Calculations on YAuTe₂ [Amm2] with r2SCAN+rVV10 yield a band centre from the Fermi level (filled shells, Te 5p) of -2.75 eV.
Calculations on Sc2V4Si3C3 [C2/c] with DFT-r2SCAN yield a band centre from the Fermi level (filled shells, C 2p) of -4.01 eV.
With r2SCAN+rVV10, we obtain for CuInTe₂ [R3m] a band centre from the Fermi level (filled shells, Te 5s) of -12.14 eV, an electrons per atom (filled shells, Te 5p) of 4.5 and a band centre from the Fermi level (filled shells, Te 5p) of -3.72 eV.
With DFT-r2SCAN, we obtain for Sc₄GaC₂As [P6̄m2] a band centre from the Fermi level (filled shells, C 2p) of -1.76 eV, an electrons per atom (filled shells, As 4s) of 1.7, a band centre from the Fermi level (filled shells, As 4s) of -10.68 eV, an electrons per atom (filled shells, As 4p) of 3.7 and a band centre from the Fermi level (filled shells, As 4p) of -2.72 eV.